Simulation summary

formula & symmetry & case & theory & remark & result \\
\hline
triclinic Ag$_{7}$Al$_{3}$ & P-1, no. 2 & Zn-for-Al substitution (next to 12 Ag), site fraction 1/9 & r2SCAN meta-GGA & - & density of states within about 0.4 eV of the Fermi level 0.261 states/eV per atom \\
TaNb4TiC3 & Cm & - & BLYP & - & density of states within about 0.4 eV of the Fermi level 0.475 states/eV per atom \\
tetragonal ScZn$_{2}$Ga & P4/mmm, no. 123 & neutral Sc-on-Zn antisite defect, calculated in a cell of 32 atoms & HSE06 hybrid DFT & - & density of states within about 0.4 eV of the Fermi level 0.428 states/eV per atom \\
orthorhombic YbMgGe & Pnma, no. 62 & - & OFR2 & - & density of states within about 0.4 eV of the Fermi level 0.120 states/eV per atom \\
Ti6Ga2As & P-62m & Li substituting for Ga, 25% Li & optB88-vdW & - & density of states within about 0.4 eV of the Fermi level 1.077 states/eV per atom \\
hexagonal Zr$_{3}$VC$_{2}$ & P6$_{3}$/mmc, no. 194 & - & DFT (PBEsol) & not the ground state & density of states within about 0.4 eV of the Fermi level 0.734 states/eV per atom; spin polarisation near the Fermi level 19.31 %; largest spin moment on one atom 1.182 μB \\
tetragonal Ta$_{8}$B$_{3}$P & P422, no. 89 & - & DFT (PBEsol) & - & density of states within about 0.4 eV of the Fermi level 0.429 states/eV per atom; energy of mixing from Ta2B and Ta2P in the I4/mcm structure -35.69 meV/atom \\
TaCu2 & P6/mmm & Zr substituting for Ta, 1 in 12 & r²SCAN+SOC & - & density of states within about 0.4 eV of the Fermi level 0.302 states/eV per atom \\